* BeGeN₂ in P4̄m2, temperature: 300: Boltzmann equation in r2SCAN mean lattice thermal conductivity at 300 K by the Boltzmann equation in r2SCAN 116.12 W/(m K), lattice thermal conductivity in r2SCAN at 300 K in the worst direction 67.2 W/(m K), ratio of the best direction's lattice thermal conductivity to the worst's at 300 K by the Boltzmann equation in r2SCAN 2.09, mean width of the phonons, as a share of their frequency, at 300 K by the Boltzmann equation in r2SCAN 0.22 %, share of the lattice thermal conductivity that is tunnelling between modes at 300 K by the Boltzmann equation in r2SCAN 0.06 %
* Mg4ZnS5 in R3m, temperature: 300, grain: 20: Boltzmann equation in r2SCAN mean lattice thermal conductivity at 300 K by the Boltzmann equation in r2SCAN 16.30 W/(m K), lattice thermal conductivity in its worst direction at 300 K by the Boltzmann equation in r2SCAN 9.87 W/(m K), ratio of the best direction's lattice thermal conductivity to the worst's at 300 K by the Boltzmann equation in r2SCAN 1.98, mean width of the phonons, as a share of their frequency, at 300 K by the Boltzmann equation in r2SCAN 0.91 %, share of the lattice thermal conductivity that is tunnelling between modes at 300 K by the Boltzmann equation in r2SCAN 1.06 %, mean lattice thermal conductivity in r2SCAN at 300 K in grains of 20 nm 5 W/(m K)
* Al₂O₅Sn in P2/m, temperature: 300, grain: 20: Boltzmann equation in r2SCAN mean lattice thermal conductivity at 300 K by the Boltzmann equation in r2SCAN 25.44 W/(m K), lattice thermal conductivity in its worst direction at 300 K by the Boltzmann equation in r2SCAN 14.82 W/(m K), ratio of the best direction's lattice thermal conductivity to the worst's at 300 K by the Boltzmann equation in r2SCAN 2.72, mean width of the phonons, as a share of their frequency, at 300 K by the Boltzmann equation in r2SCAN 0.86 %, share of the lattice thermal conductivity that is tunnelling between modes at 300 K by the Boltzmann equation in r2SCAN 0.71 %, mean lattice thermal conductivity in r2SCAN at 300 K in grains of 20 nm 8.6 W/(m K)
* SeTe₂ in C2, temperature: 300: Boltzmann equation in r2SCAN+rVV10 mean lattice thermal conductivity at 300 K by the Boltzmann equation in r2SCAN 1.76 W/(m K), lattice thermal conductivity in its worst direction at 300 K by the Boltzmann equation in r2SCAN 0.98 W/(m K), ratio of the best direction's lattice thermal conductivity to the worst's at 300 K by the Boltzmann equation in r2SCAN 2.90, mean width of the phonons, as a share of their frequency, at 300 K by the Boltzmann equation in r2SCAN 2.30 %, share of the lattice thermal conductivity that is tunnelling between modes at 300 K by the Boltzmann equation in r2SCAN 2.37 %
* GeO₈Pt₂Zn₂ in C2/m, temperature: 300: Boltzmann equation in r2SCAN mean lattice thermal conductivity at 300 K by the Boltzmann equation in r2SCAN 24.66 W/(m K), lattice thermal conductivity in r2SCAN at 300 K in the worst direction 7.95 W/(m K), ratio of the lattice thermal conductivity in r2SCAN at 300 K in the best direction to that in the worst 4.2, mean width of the phonons, as a share of their frequency, in r2SCAN at 300 K 1.0 %, share of the lattice thermal conductivity that is tunnelling between modes at 300 K by the Boltzmann equation in r2SCAN 0.95 %
* KLaPb₄Se₆ in I4₁/amd, temperature: 300: Boltzmann equation in r2SCAN+rVV10 mean lattice thermal conductivity at 300 K by the Boltzmann equation in r2SCAN 1.30 W/(m K), lattice thermal conductivity in its worst direction at 300 K by the Boltzmann equation in r2SCAN 0.97 W/(m K), ratio of the best direction's lattice thermal conductivity to the worst's at 300 K by the Boltzmann equation in r2SCAN 1.52, mean width of the phonons, as a share of their frequency, at 300 K by the Boltzmann equation in r2SCAN 7.36 %
* Y4Pt4O13 in Imm2, temperature: 300, grain: 50: Boltzmann equation in r2SCAN mean lattice thermal conductivity at 300 K by the Boltzmann equation in r2SCAN 12.89 W/(m K), lattice thermal conductivity in its worst direction at 300 K by the Boltzmann equation in r2SCAN 12.52 W/(m K), ratio of the best direction's lattice thermal conductivity to the worst's at 300 K by the Boltzmann equation in r2SCAN 1.06, mean width of the phonons, as a share of their frequency, at 300 K by the Boltzmann equation in r2SCAN 1.44 %, share of the lattice thermal conductivity that is tunnelling between modes at 300 K by the Boltzmann equation in r2SCAN 2.80 %, mean lattice thermal conductivity in r2SCAN at 300 K in grains of 50 nm 4.2 W/(m K)
* CsScHf7O16 in P1, temperature: 300: Boltzmann equation in r2SCAN mean lattice thermal conductivity at 300 K by the Boltzmann equation in r2SCAN 5.49 W/(m K), lattice thermal conductivity in its worst direction at 300 K by the Boltzmann equation in r2SCAN 3.32 W/(m K), ratio of the best direction's lattice thermal conductivity to the worst's at 300 K by the Boltzmann equation in r2SCAN 2.87, mean width of the phonons, as a share of their frequency, at 300 K by the Boltzmann equation in r2SCAN 1.66 %, share of the lattice thermal conductivity that is tunnelling between modes at 300 K by the Boltzmann equation in r2SCAN 6.06 %
* thorium(IV) phosphide in I4̄3d, temperature: 300: Boltzmann equation in r2SCAN mean lattice thermal conductivity at 300 K by the Boltzmann equation in r2SCAN 4.46 W/(m K), lattice thermal conductivity in its worst direction at 300 K by the Boltzmann equation in r2SCAN 4.46 W/(m K), ratio of the best direction's lattice thermal conductivity to the worst's at 300 K by the Boltzmann equation in r2SCAN 1.00, mean width of the phonons, as a share of their frequency, at 300 K by the Boltzmann equation in r2SCAN 1.10 %, share of the lattice thermal conductivity that is tunnelling between modes at 300 K by the Boltzmann equation in r2SCAN 3.85 %
* Br₂PRe₄S₈ in P1̄, temperature: 300: Boltzmann equation in r2SCAN+rVV10 mean lattice thermal conductivity at 300 K by the Boltzmann equation in r2SCAN 4.82 W/(m K), mean width of the phonons, as a share of their frequency, at 300 K by the Boltzmann equation in r2SCAN 6.60 %, share of the lattice thermal conductivity that is tunnelling between modes at 300 K by the Boltzmann equation in r2SCAN 4.00 %
* AlSi2ON3 in P63/m, temperature: 300, grain: 20: Boltzmann equation in r2SCAN mean lattice thermal conductivity at 300 K by the Boltzmann equation in r2SCAN 64.60 W/(m K), lattice thermal conductivity in its worst direction at 300 K by the Boltzmann equation in r2SCAN 24.59 W/(m K), ratio of the best direction's lattice thermal conductivity to the worst's at 300 K by the Boltzmann equation in r2SCAN 5.88, mean width of the phonons, as a share of their frequency, at 300 K by the Boltzmann equation in r2SCAN 0.30 %, share of the lattice thermal conductivity that is tunnelling between modes at 300 K by the Boltzmann equation in r2SCAN 3.12 %, mean lattice thermal conductivity in r2SCAN at 300 K in grains of 20 nm 15.0 W/(m K)
* Li2AlBS4 in I-4, temperature: 300: Boltzmann equation in r2SCAN mean lattice thermal conductivity at 300 K by the Boltzmann equation in r2SCAN 15.02 W/(m K), lattice thermal conductivity in r2SCAN at 300 K in the worst direction 14.2 W/(m K), ratio of the best direction's lattice thermal conductivity to the worst's at 300 K by the Boltzmann equation in r2SCAN 1.16, mean width of the phonons, as a share of their frequency, at 300 K by the Boltzmann equation in r2SCAN 0.87 %, share of the lattice thermal conductivity that is tunnelling between modes at 300 K by the Boltzmann equation in r2SCAN 1.06 %
* AlAsO₆Sn in P312, temperature: 300: Boltzmann equation in r2SCAN mean lattice thermal conductivity at 300 K by the Boltzmann equation in r2SCAN 29.61 W/(m K), lattice thermal conductivity in r2SCAN at 300 K in the worst direction 28.7 W/(m K), ratio of the best direction's lattice thermal conductivity to the worst's at 300 K by the Boltzmann equation in r2SCAN 1.10, mean width of the phonons, as a share of their frequency, at 300 K by the Boltzmann equation in r2SCAN 0.65 %, share of the lattice thermal conductivity that is tunnelling between modes at 300 K by the Boltzmann equation in r2SCAN 0.73 %
* ordered Cd₀.₁₈₇₅Zn₀.₈₁₂₅O in Pmm2, temperature: 300: Boltzmann equation in r2SCAN mean lattice thermal conductivity at 300 K by the Boltzmann equation in r2SCAN 8.73 W/(m K), lattice thermal conductivity in its worst direction at 300 K by the Boltzmann equation in r2SCAN 4.49 W/(m K), ratio of the best direction's lattice thermal conductivity to the worst's at 300 K by the Boltzmann equation in r2SCAN 2.83, mean width of the phonons, as a share of their frequency, at 300 K by the Boltzmann equation in r2SCAN 1.12 %, share of the lattice thermal conductivity that is tunnelling between modes at 300 K by the Boltzmann equation in r2SCAN 6.39 %
* Pb2GeO6 in P42/mnm, temperature: 300, grain: 50: Boltzmann equation in r2SCAN (remark: without scattering by electrons) mean lattice thermal conductivity at 300 K by the Boltzmann equation in r2SCAN 9.07 W/(m K), lattice thermal conductivity in its worst direction at 300 K by the Boltzmann equation in r2SCAN 7.30 W/(m K), ratio of the best direction's lattice thermal conductivity to the worst's at 300 K by the Boltzmann equation in r2SCAN 1.36, mean lattice thermal conductivity in r2SCAN at 300 K in grains of 50 nm 5.5 W/(m K)
* O₁₃Sb₃Si₂SrTl in P3̄1m, temperature: 300: Boltzmann equation in r2SCAN+rVV10 mean lattice thermal conductivity at 300 K by the Boltzmann equation in r2SCAN 7.13 W/(m K), mean width of the phonons, as a share of their frequency, at 300 K by the Boltzmann equation in r2SCAN 1.20 %, share of the lattice thermal conductivity that is tunnelling between modes at 300 K by the Boltzmann equation in r2SCAN 8.00 %
* BaMgO₁₂Sn₂Te₂ in P312, temperature: 300: Boltzmann equation in r2SCAN mean lattice thermal conductivity at 300 K by the Boltzmann equation in r2SCAN 5.07 W/(m K), lattice thermal conductivity in r2SCAN at 300 K in the worst direction 2.54 W/(m K), ratio of the lattice thermal conductivity in r2SCAN at 300 K in the best direction to that in the worst 2.5, mean width of the phonons, as a share of their frequency, in r2SCAN at 300 K 1.2 %, share of the lattice thermal conductivity that is tunnelling between modes at 300 K by the Boltzmann equation in r2SCAN 4.30 %
* Ga₂N₄SiZn in I4̄2m, temperature: 300, grain: 20: Boltzmann equation in r2SCAN mean lattice thermal conductivity at 300 K by the Boltzmann equation in r2SCAN 73.92 W/(m K), lattice thermal conductivity in its worst direction at 300 K by the Boltzmann equation in r2SCAN 73.66 W/(m K), ratio of the best direction's lattice thermal conductivity to the worst's at 300 K by the Boltzmann equation in r2SCAN 1.01, mean width of the phonons, as a share of their frequency, at 300 K by the Boltzmann equation in r2SCAN 0.49 %, share of the lattice thermal conductivity that is tunnelling between modes at 300 K by the Boltzmann equation in r2SCAN 0.19 %, mean lattice thermal conductivity in r2SCAN at 300 K in grains of 20 nm 8 W/(m K)
* GaSSi in R3̄m, temperature: 300: Boltzmann equation in r2SCAN+D4 mean lattice thermal conductivity at 300 K by the Boltzmann equation in r2SCAN 24.23 W/(m K), lattice thermal conductivity in r2SCAN with dispersion forces at 300 K in the worst direction 2.90 W/(m K), ratio of the best direction's lattice thermal conductivity to the worst's at 300 K by the Boltzmann equation in r2SCAN 12.05, mean width of the phonons, as a share of their frequency, in r2SCAN with dispersion forces at 300 K 0.5 %, share of the lattice thermal conductivity that is tunnelling between modes at 300 K by the Boltzmann equation in r2SCAN 0.00 %
* Cu₄Se₄Ti in P4̄3m, temperature: 300: Boltzmann equation in r2SCAN mean lattice thermal conductivity at 300 K by the Boltzmann equation in r2SCAN 3.30 W/(m K), lattice thermal conductivity in its worst direction at 300 K by the Boltzmann equation in r2SCAN 3.30 W/(m K), ratio of the best direction's lattice thermal conductivity to the worst's at 300 K by the Boltzmann equation in r2SCAN 1.00, mean width of the phonons, as a share of their frequency, at 300 K by the Boltzmann equation in r2SCAN 3.17 %, share of the lattice thermal conductivity that is tunnelling between modes at 300 K by the Boltzmann equation in r2SCAN 3.17 %
* PdSi12As6 in R-3, temperature: 300: Boltzmann equation in r2SCAN mean lattice thermal conductivity at 300 K by the Boltzmann equation in r2SCAN 2.47 W/(m K), lattice thermal conductivity in r2SCAN at 300 K in the worst direction 0.38 W/(m K), ratio of the lattice thermal conductivity in r2SCAN at 300 K in the best direction to that in the worst 9.2, mean width of the phonons, as a share of their frequency, in r2SCAN at 300 K 3.7 %, share of the lattice thermal conductivity that is tunnelling between modes at 300 K by the Boltzmann equation in r2SCAN 15.44 %
* PbPdTi in F4̄3m, temperature: 300: Boltzmann equation in r2SCAN mean lattice thermal conductivity at 300 K by the Boltzmann equation in r2SCAN 9.08 W/(m K), lattice thermal conductivity in its worst direction at 300 K by the Boltzmann equation in r2SCAN 9.08 W/(m K), ratio of the best direction's lattice thermal conductivity to the worst's at 300 K by the Boltzmann equation in r2SCAN 1.00, mean width of the phonons, as a share of their frequency, at 300 K by the Boltzmann equation in r2SCAN 1.10 %, share of the lattice thermal conductivity that is tunnelling between modes at 300 K by the Boltzmann equation in r2SCAN 1.00 %
* Al₂Ge₂O₇ in C2/c, temperature: 300: Boltzmann equation in r2SCAN mean lattice thermal conductivity at 300 K by the Boltzmann equation in r2SCAN 11.88 W/(m K), lattice thermal conductivity in r2SCAN at 300 K in the worst direction 11.6 W/(m K), ratio of the best direction's lattice thermal conductivity to the worst's at 300 K by the Boltzmann equation in r2SCAN 1.04, mean width of the phonons, as a share of their frequency, at 300 K by the Boltzmann equation in r2SCAN 1.28 %, share of the lattice thermal conductivity that is tunnelling between modes at 300 K by the Boltzmann equation in r2SCAN 4.89 %
* AgAlGeSe₄ in I4̄, temperature: 300: Boltzmann equation in r2SCAN mean lattice thermal conductivity at 300 K by the Boltzmann equation in r2SCAN 2.12 W/(m K), lattice thermal conductivity in its worst direction at 300 K by the Boltzmann equation in r2SCAN 2.10 W/(m K), ratio of the best direction's lattice thermal conductivity to the worst's at 300 K by the Boltzmann equation in r2SCAN 1.01, mean width of the phonons, as a share of their frequency, at 300 K by the Boltzmann equation in r2SCAN 2.23 %, share of the lattice thermal conductivity that is tunnelling between modes at 300 K by the Boltzmann equation in r2SCAN 3.40 %
* cadmium selenide in Pm3̄n, temperature: 300: Boltzmann equation in r2SCAN mean lattice thermal conductivity at 300 K by the Boltzmann equation in r2SCAN 1.71 W/(m K), lattice thermal conductivity in its worst direction at 300 K by the Boltzmann equation in r2SCAN 1.71 W/(m K), ratio of the best direction's lattice thermal conductivity to the worst's at 300 K by the Boltzmann equation in r2SCAN 1.00, mean width of the phonons, as a share of their frequency, in r2SCAN at 300 K 3.6 %, share of the lattice thermal conductivity that is tunnelling between modes at 300 K by the Boltzmann equation in r2SCAN 9.93 %; vs measured: CdSe (wurtzite, P63mc): thermal conductivity 6.2 W/(m K) (single crystal)
* AsKMg in P4/nmm, temperature: 300: Boltzmann equation in r2SCAN mean lattice thermal conductivity at 300 K by the Boltzmann equation in r2SCAN 4.55 W/(m K), lattice thermal conductivity in r2SCAN at 300 K in the worst direction 1.92 W/(m K), ratio of the lattice thermal conductivity in r2SCAN at 300 K in the best direction to that in the worst 3.1, mean width of the phonons, as a share of their frequency, in r2SCAN at 300 K 1.4 %, share of the lattice thermal conductivity that is tunnelling between modes at 300 K by the Boltzmann equation in r2SCAN 1.82 %
* GaNOZn in P3m1, temperature: 300, grain: 20: Boltzmann equation in r2SCAN mean lattice thermal conductivity at 300 K by the Boltzmann equation in r2SCAN 72.10 W/(m K), lattice thermal conductivity in its worst direction at 300 K by the Boltzmann equation in r2SCAN 63.13 W/(m K), ratio of the best direction's lattice thermal conductivity to the worst's at 300 K by the Boltzmann equation in r2SCAN 1.21, mean width of the phonons, as a share of their frequency, at 300 K by the Boltzmann equation in r2SCAN 0.74 %, share of the lattice thermal conductivity that is tunnelling between modes at 300 K by the Boltzmann equation in r2SCAN 0.08 %, mean lattice thermal conductivity in r2SCAN at 300 K in grains of 20 nm 10.9 W/(m K)
* As₇Si₁₁ in P2/m, temperature: 300: Boltzmann equation in r2SCAN mean lattice thermal conductivity at 300 K by the Boltzmann equation in r2SCAN 24.25 W/(m K), lattice thermal conductivity in r2SCAN at 300 K in the worst direction 2.95 W/(m K), ratio of the lattice thermal conductivity in r2SCAN at 300 K in the best direction to that in the worst 17.0, mean width of the phonons, as a share of their frequency, in r2SCAN at 300 K 0.4 %, share of the lattice thermal conductivity that is tunnelling between modes at 300 K by the Boltzmann equation in r2SCAN 1.00 %
* wurtzite silicon carbide, temperature: 300, grain: 20: Boltzmann equation in r2SCAN+rVV10 mean lattice thermal conductivity at 300 K by the Boltzmann equation in r2SCAN 486.85 W/(m K), lattice thermal conductivity in its worst direction at 300 K by the Boltzmann equation in r2SCAN 439.67 W/(m K), ratio of the best direction's lattice thermal conductivity to the worst's at 300 K by the Boltzmann equation in r2SCAN 1.16, mean width of the phonons, as a share of their frequency, at 300 K by the Boltzmann equation in r2SCAN 0.10 %, share of the lattice thermal conductivity that is tunnelling between modes at 300 K by the Boltzmann equation in r2SCAN 0.00 %, mean lattice thermal conductivity in r2SCAN with dispersion forces at 300 K in grains of 20 nm 34.6 W/(m K); vs measured: SiC (phase not stated): thermal conductivity 4.9 W/(cm K) (substrate)
* NbReS₄ in Pmma, temperature: 300: Boltzmann equation in r2SCAN+rVV10 (remark: relaxed again to a volume 8% larger than its try's) mean lattice thermal conductivity at 300 K by the Boltzmann equation in r2SCAN 55.29 W/(m K), lattice thermal conductivity in r2SCAN with dispersion forces at 300 K in the worst direction 3.13 W/(m K), ratio of the best direction's lattice thermal conductivity to the worst's at 300 K by the Boltzmann equation in r2SCAN 29.62, mean width of the phonons, as a share of their frequency, in r2SCAN with dispersion forces at 300 K 0.2 %, share of the lattice thermal conductivity that is tunnelling between modes at 300 K by the Boltzmann equation in r2SCAN 0.07 %
* kesterite Cu₂SiTe₄Zn, temperature: 300: Boltzmann equation in r2SCAN mean lattice thermal conductivity at 300 K by the Boltzmann equation in r2SCAN 7.66 W/(m K), lattice thermal conductivity in its worst direction at 300 K by the Boltzmann equation in r2SCAN 7.49 W/(m K), ratio of the best direction's lattice thermal conductivity to the worst's at 300 K by the Boltzmann equation in r2SCAN 1.03, mean width of the phonons, as a share of their frequency, at 300 K by the Boltzmann equation in r2SCAN 1.20 %, share of the lattice thermal conductivity that is tunnelling between modes at 300 K by the Boltzmann equation in r2SCAN 1.00 %
* B₂MgO₆Zr in R3̄, temperature: 300: Boltzmann equation in r2SCAN mean lattice thermal conductivity at 300 K by the Boltzmann equation in r2SCAN 9.26 W/(m K), lattice thermal conductivity in its worst direction at 300 K by the Boltzmann equation in r2SCAN 7.89 W/(m K), ratio of the best direction's lattice thermal conductivity to the worst's at 300 K by the Boltzmann equation in r2SCAN 1.26, mean width of the phonons, as a share of their frequency, at 300 K by the Boltzmann equation in r2SCAN 1.23 %, share of the lattice thermal conductivity that is tunnelling between modes at 300 K by the Boltzmann equation in r2SCAN 3.11 %